Computed values

## Ba2Zn2Sb2O in P63/mmc, electrons
HSE06 + spin-orbit coupling results
Seebeck coefficient S at T = 600 K and doping concentration 1e+18 cm⁻³: -563 uV/K
Seebeck coefficient S at T = 600 K and doping concentration 1e+19 cm⁻³: -366 uV/K
Seebeck coefficient S at T = 600 K and doping concentration 1e+20 cm⁻³: -179 uV/K
Seebeck coefficient S at T = 600 K and doping concentration 1e+21 cm⁻³: -55 uV/K

## hexagonal Cs1 Mo3 Se3 in P6₃/m, n-type carriers
HSE06 + spin-orbit coupling results
Seebeck coefficient S at T = 600 K and doping concentration 1e+18 cm⁻³: -3 uV/K
Seebeck coefficient S at T = 600 K and doping concentration 1e+19 cm⁻³: -5 uV/K
Seebeck coefficient S at T = 600 K and doping concentration 1e+20 cm⁻³: -6 uV/K
Seebeck coefficient S at T = 600 K and doping concentration 1e+21 cm⁻³: -35 uV/K

## rhombohedral Cs1 Dy1 S2 in R-3m, mobile holes (h⁺)
HSE results
Seebeck coefficient S at T = 600 K and doping concentration 1e+18 cm⁻³: 677 uV/K
Seebeck coefficient S at T = 600 K and doping concentration 1e+19 cm⁻³: 479 uV/K
Seebeck coefficient S at T = 600 K and doping concentration 1e+20 cm⁻³: 286 uV/K
Seebeck coefficient S at T = 600 K and doping concentration 1e+21 cm⁻³: 133 uV/K

## trigonal In1 Si1 Te3 in P-31m, mobile holes (h⁺)
HSE06 + spin-orbit coupling results
Seebeck coefficient S at T = 600 K and doping concentration 1e+18 cm⁻³: 551 uV/K
Seebeck coefficient S at T = 600 K and doping concentration 1e+19 cm⁻³: 361 uV/K
Seebeck coefficient S at T = 600 K and doping concentration 1e+20 cm⁻³: 210 uV/K
Seebeck coefficient S at T = 600 K and doping concentration 1e+21 cm⁻³: 106 uV/K

## orthorhombic Ag3 O4 P1 in Pmn2₁, mobile holes (h⁺)
HSE06 + spin-orbit coupling results
Seebeck coefficient S at T = 600 K and doping concentration 1e+18 cm⁻³: 811 uV/K
Seebeck coefficient S at T = 600 K and doping concentration 1e+19 cm⁻³: 613 uV/K
Seebeck coefficient S at T = 600 K and doping concentration 1e+20 cm⁻³: 415 uV/K
Seebeck coefficient S at T = 600 K and doping concentration 1e+21 cm⁻³: 219 uV/K

## ScSiTe3 in P-31m, holes
r²SCAN + spin-orbit coupling results
remark: The undoped crystal's own electrons and holes change the coefficient by 10 μV/K or more up to 10¹⁸ per cm³ at 600 K and up to 10¹⁹ at 900 K, and the second set's often at heavier doping and lower temperature too. Those values hang on the gap, and on giving electrons and holes the same relaxation time. r2SCAN usually makes a gap too narrow. HSE06 gives these bands a gap of 0.97 eV
Seebeck coefficient S at T = 600 K and doping concentration 1e+18 cm⁻³: 495 uV/K
Seebeck coefficient S at T = 600 K and doping concentration 1e+19 cm⁻³: 356 uV/K
Seebeck coefficient S at T = 600 K and doping concentration 1e+20 cm⁻³: 180 uV/K
Seebeck coefficient S at T = 600 K and doping concentration 1e+21 cm⁻³: 60 uV/K

## rhombohedral As1 Cd1 In1 S1 in R3m, mobile holes (h⁺)
HSE06 + spin-orbit coupling results
Seebeck coefficient S at T = 600 K and doping concentration 1e+18 cm⁻³: 496 uV/K
Seebeck coefficient S at T = 600 K and doping concentration 1e+19 cm⁻³: 305 uV/K
Seebeck coefficient S at T = 600 K and doping concentration 1e+20 cm⁻³: 153 uV/K
Seebeck coefficient S at T = 600 K and doping concentration 1e+21 cm⁻³: 64 uV/K

## BiPdSbO6 in P-31c, holes
HSE06 + spin-orbit coupling results
Seebeck coefficient S at T = 600 K and doping concentration 1e+18 cm⁻³: 567 uV/K
Seebeck coefficient S at T = 600 K and doping concentration 1e+19 cm⁻³: 375 uV/K
Seebeck coefficient S at T = 600 K and doping concentration 1e+20 cm⁻³: 225 uV/K
Seebeck coefficient S at T = 600 K and doping concentration 1e+21 cm⁻³: 119 uV/K

## Sr(OH)I in Pnma, electrons
r²SCAN + spin-orbit coupling results
Seebeck coefficient S at T = 600 K and doping concentration 1e+18 cm⁻³: -439 uV/K
Seebeck coefficient S at T = 600 K and doping concentration 1e+19 cm⁻³: -246 uV/K
Seebeck coefficient S at T = 600 K and doping concentration 1e+20 cm⁻³: -92 uV/K

## trigonal Ga5 Hf1 La3 O14 in P321, n-type carriers
HSE06 + spin-orbit coupling results
Seebeck coefficient S at T = 600 K and doping concentration 1e+18 cm⁻³: -471 uV/K
Seebeck coefficient S at T = 600 K and doping concentration 1e+19 cm⁻³: -277 uV/K
Seebeck coefficient S at T = 600 K and doping concentration 1e+20 cm⁻³: -111 uV/K

## orthorhombic In1 Mg2 N4 P1 in Pmn2₁, n-type carriers
r²SCAN + spin-orbit coupling results
Seebeck coefficient S at T = 600 K and doping concentration 1e+18 cm⁻³: -432 uV/K
Seebeck coefficient S at T = 600 K and doping concentration 1e+19 cm⁻³: -239 uV/K
Seebeck coefficient S at T = 600 K and doping concentration 1e+20 cm⁻³: -86 uV/K

## triclinic Cd(CH₄N₂S)₂(SCN)₂ in P-1, mobile holes (h⁺)
HSE06 + spin-orbit coupling results
remark: The holes are so heavy that they may hop rather than move in bands, which the calculation assumes
Seebeck coefficient S at T = 600 K and doping concentration 1e+18 cm⁻³: 832 uV/K
Seebeck coefficient S at T = 600 K and doping concentration 1e+19 cm⁻³: 633 uV/K
Seebeck coefficient S at T = 600 K and doping concentration 1e+20 cm⁻³: 435 uV/K
Seebeck coefficient S at T = 600 K and doping concentration 1e+21 cm⁻³: 240 uV/K

## cubic ordered Cd₀.₁₂₅Zn₀.₈₇₅Se in F-43m, mobile holes (h⁺)
r²SCAN + spin-orbit coupling results
Seebeck coefficient S at T = 600 K and doping concentration 1e+18 cm⁻³: 613 uV/K
Seebeck coefficient S at T = 600 K and doping concentration 1e+19 cm⁻³: 416 uV/K
Seebeck coefficient S at T = 600 K and doping concentration 1e+20 cm⁻³: 227 uV/K
Seebeck coefficient S at T = 600 K and doping concentration 1e+21 cm⁻³: 89 uV/K

## borcarite (Ca₄Mg[B₄O₆(OH)₆](CO₃)₂), mobile holes (h⁺)
HSE06 + spin-orbit coupling results
remark: The holes are so heavy that they may hop rather than move in bands, which the calculation assumes
Seebeck coefficient S at T = 600 K and doping concentration 1e+18 cm⁻³: 773 uV/K
Seebeck coefficient S at T = 600 K and doping concentration 1e+19 cm⁻³: 575 uV/K
Seebeck coefficient S at T = 600 K and doping concentration 1e+20 cm⁻³: 377 uV/K
Seebeck coefficient S at T = 600 K and doping concentration 1e+21 cm⁻³: 182 uV/K

## monoclinic ordered Mg₀.₅Cd₀.₅Te in Cm, n-type carriers
r²SCAN + spin-orbit coupling results
Seebeck coefficient S at T = 600 K and doping concentration 1e+18 cm⁻³: -351 uV/K
Seebeck coefficient S at T = 600 K and doping concentration 1e+19 cm⁻³: -168 uV/K
Seebeck coefficient S at T = 600 K and doping concentration 1e+20 cm⁻³: -56 uV/K

## perovskite BaZrS3 in Pnma, electrons
r²SCAN + spin-orbit coupling results
Seebeck coefficient S at T = 600 K and doping concentration 1e+18 cm⁻³: -632 uV/K
Seebeck coefficient S at T = 600 K and doping concentration 1e+19 cm⁻³: -436 uV/K
Seebeck coefficient S at T = 600 K and doping concentration 1e+20 cm⁻³: -248 uV/K
Seebeck coefficient S at T = 600 K and doping concentration 1e+21 cm⁻³: -82 uV/K

## rhombohedral Ba4 O6 Pt1 in R-3c, mobile holes (h⁺)
HSE06 + spin-orbit coupling results
Seebeck coefficient S at T = 600 K and doping concentration 1e+18 cm⁻³: 690 uV/K
Seebeck coefficient S at T = 600 K and doping concentration 1e+19 cm⁻³: 492 uV/K
Seebeck coefficient S at T = 600 K and doping concentration 1e+20 cm⁻³: 297 uV/K
Seebeck coefficient S at T = 600 K and doping concentration 1e+21 cm⁻³: 120 uV/K

## Pb2ZrTiO6 in I4mm, holes
r²SCAN + spin-orbit coupling results
Seebeck coefficient S at T = 600 K and doping concentration 1e+18 cm⁻³: 586 uV/K
Seebeck coefficient S at T = 600 K and doping concentration 1e+19 cm⁻³: 388 uV/K
Seebeck coefficient S at T = 600 K and doping concentration 1e+20 cm⁻³: 200 uV/K
Seebeck coefficient S at T = 600 K and doping concentration 1e+21 cm⁻³: 71 uV/K

## monoclinic Ge3 S2 Se1 in P2₁/m, n-type carriers
r²SCAN + spin-orbit coupling results
remark: The undoped crystal's own electrons and holes change the coefficient by 10 μV/K or more up to 10¹⁹ per cm³ at 900 K, and the second set's often at heavier doping and lower temperature too. Those values hang on the gap, and on giving electrons and holes the same relaxation time. r2SCAN usually makes a gap too narrow. HSE06 gives these bands a gap of 0.88 eV
Seebeck coefficient S at T = 600 K and doping concentration 1e+18 cm⁻³: -506 uV/K
Seebeck coefficient S at T = 600 K and doping concentration 1e+19 cm⁻³: -322 uV/K
Seebeck coefficient S at T = 600 K and doping concentration 1e+20 cm⁻³: -170 uV/K
Seebeck coefficient S at T = 600 K and doping concentration 1e+21 cm⁻³: -101 uV/K

## monoclinic Cu1 Nb3 O8 in P2₁/c, n-type carriers
HSE06 + spin-orbit coupling results
remark: The electrons are so heavy that they may hop rather than move in bands, which the calculation assumes
Seebeck coefficient S at T = 600 K and doping concentration 1e+18 cm⁻³: -775 uV/K
Seebeck coefficient S at T = 600 K and doping concentration 1e+19 cm⁻³: -577 uV/K
Seebeck coefficient S at T = 600 K and doping concentration 1e+20 cm⁻³: -380 uV/K
Seebeck coefficient S at T = 600 K and doping concentration 1e+21 cm⁻³: -191 uV/K

## Ba2InGaS5 in Cmc21, electrons
r²SCAN + spin-orbit coupling results
Seebeck coefficient S at T = 600 K and doping concentration 1e+18 cm⁻³: -587 uV/K
Seebeck coefficient S at T = 600 K and doping concentration 1e+19 cm⁻³: -389 uV/K
Seebeck coefficient S at T = 600 K and doping concentration 1e+20 cm⁻³: -194 uV/K
Seebeck coefficient S at T = 600 K and doping concentration 1e+21 cm⁻³: -45 uV/K

## monoclinic Al1 Cl3 in C2/m, n-type carriers
HSE06 + spin-orbit coupling results
Seebeck coefficient S at T = 600 K and doping concentration 1e+18 cm⁻³: -669 uV/K
Seebeck coefficient S at T = 600 K and doping concentration 1e+19 cm⁻³: -471 uV/K
Seebeck coefficient S at T = 600 K and doping concentration 1e+20 cm⁻³: -279 uV/K
Seebeck coefficient S at T = 600 K and doping concentration 1e+21 cm⁻³: -116 uV/K

## triclinic Hf3 Lu4 O12 in P-1, n-type carriers
r²SCAN + spin-orbit coupling results
Seebeck coefficient S at T = 600 K and doping concentration 1e+18 cm⁻³: -693 uV/K
Seebeck coefficient S at T = 600 K and doping concentration 1e+19 cm⁻³: -495 uV/K
Seebeck coefficient S at T = 600 K and doping concentration 1e+20 cm⁻³: -298 uV/K
Seebeck coefficient S at T = 600 K and doping concentration 1e+21 cm⁻³: -114 uV/K

## orthorhombic Hg1 Na1 O4 P1 in Cmcm, n-type carriers
HSE06 + spin-orbit coupling results
Seebeck coefficient S at T = 600 K and doping concentration 1e+18 cm⁻³: -478 uV/K
Seebeck coefficient S at T = 600 K and doping concentration 1e+19 cm⁻³: -283 uV/K
Seebeck coefficient S at T = 600 K and doping concentration 1e+20 cm⁻³: -113 uV/K